Calculations on trigonal BaBiAsO6 (P312) with r2SCAN yield a CBM effective mass of 0.50 m_e.
Calculations on HfLuB4 (Pmmm) with rSCAN yield a D(E) averaged from about 0.2 eV below to about 0.2 eV above E_F of 0.178 states/eV per atom.
With PBEsol, we obtain for trigonal BaTa2O6 (P-31m) (+0.8% biaxial strain in the (0001) plane) a cell volume per atom of 15.5 Å³/atom.
With r2SCAN, we obtain for monoclinic ordered Ga0.25Al0.75N (C2/m) (-2% biaxial strain in the (001) plane) (remark: without LO-TO splitting) a top zone-centre optical mode of 781 1/cm.
With PBEsol, we obtain for rhombohedral ZnSnBr6 (R-3) a formation energy of -0.78 eV atom⁻¹.
Calculations on GaSnSbTe4 (R3m) with r2SCAN (remark: doubtful: it includes the strain energy of another functional's geometry) yield a formation energy of -0.18 eV atom⁻¹.
Calculations on CuAu-ordered CuAlSe2 (-0.8% uniaxial strain along [110]) with LDA (remark: without LO-TO splitting) yield a top zone-centre optical mode of 381 1/cm.
Calculations on orthorhombic ordered In0.25Al0.75P0.5Sb0.25As0.25 (Amm2) with PBEsol yield a formation energy of -0.28 eV atom⁻¹.